Pd$_{2}$BiO$_{4}$ in P-1, In$_{Bi}$ center, substitution level 1/4 / r2SCAN / substitution energy -0.31 eV
ScPt$_{6}$Zn in P4/mmm, Mg$_{Zn}$ center, substitution level 1/4 / r2SCAN / substitution energy -0.96 eV
In$_{3}$Bi$_{2}$SbS$_{6}$ in Cm / vdW-DF2 / hole effective mass m$_{h}$* harmonically averaged over directions 0.776 m₀
Ca8PN4 in F-43m, C substituting for N, 6.25% C / PBEsol (remark: doubtful: the average over energy may be far from the value at the Fermi level itself, and can even change the other way) / mean density of states in a window of roughly ±0.4 eV centred on E$_{F}$ 0.246 states/eV per atom
Co in Fm-3m, (111) surface, 6.0 Å film / PBEsol+DMFT / largest screened d-shell local moment in the paramagnetic phase 0.926 μB / highest instantaneous on-site magnetic moment of the d electrons 1.672 μB / ratio of the quasiparticle effective mass to the band mass 2.476
ordered PtSe$_{1.5}$Te$_{0.5}$ in C2/m, freestanding sheet, 2-layer stack / LDA / CBM depth below vacuum 4.80 eV
Ti$_{3}$Co$_{2}$Cu$_{3}$ in P-62m / SevenNet-l3i5 (machine-learned potential) (remark: doubtful: it relaxed to a cell whose proportions differ from the given one's by over 8%) / formation energy -0.24 eV/atom
ordered Sn$_{0.4}$Si$_{0.6}$ in I-4m2, Ge$_{Sn}$ center (site 2 of 3), substitution level 1/12 / HSE06 (remark: doubtful: it includes the strain energy of another functional's geometry) / substitution energy -0.22 eV